Calculated properties

According to RPBE//r2SCAN+rVV10, the reaction O-SbBr2* + H2O → O-SbBr(OH)* + HBr (co-reactant's ligand exchange; following O-H* + SbBr3 → O-SbBr2* + HBr; the grafted Sb is bonded to one O of the surface) on alpha-cristobalite SiO₂ (101) surface, single silanol coverage 4.9 /nm² (surface cell area 1.63 nm²) (remark: r2SCAN+rVV10 missed its lab check on barriers; a barrierless path may exist; a lower path may exist) has a forward reaction barrier from the adsorbed state of 0.82 eV, a transition-state energy relative to the separated reactants of 0.59 eV, a reverse barrier from the adsorbed products of 0.10 eV and an overall barrier height, largest energy difference between any state and a later, higher one, counting desorption of 0.82 eV. According to HSE06-D3(BJ)//r2SCAN+rVV10 with a CCSD(T) cluster correction, the etch step (*Ge)2(*GeI)GeI + H2O(g) → (*Ge)2(*GeI)Ge(OH) + HI(g) (H2O replacing I) on I-terminated Ge(100)-(2×1) (one I per dimer atom) (1.28 nm² supercell) (remark: r2SCAN+rVV10 missed its lab check on barriers) has a ΔE‡ relative to the adsorbed reactants of 1.36 eV, a transition-state energy relative to the separated reactants of 1.11 eV, a reverse barrier from the adsorbed products of 0.64 eV and an overall activation barrier including desorption (largest uphill energy difference from any state to a later one) of 1.36 eV.